First-principles data

Calculations on S substituting for Cu at the Σ9 (221)[1-10] symmetric tilt grain boundary in fcc Cu (one S atom per 0.39 nm² of boundary, pulled along its normal at 0 K with the lateral lattice held, 80-site bicrystal 5.1 Å across at its narrowest with boundaries 12 Å apart, strain counted from the clean bicrystal's length) with DFT-r2SCAN yield a distance between the Cu-S neighbours that the load stretches most (at the highest stress) of 3.29 Å, a largest empty-sphere radius at the maximum stress, measured to nuclear centres of 2.2 Å and a maximum relative lateral slip of neighbor atoms at the stress maximum of 0.2 Å.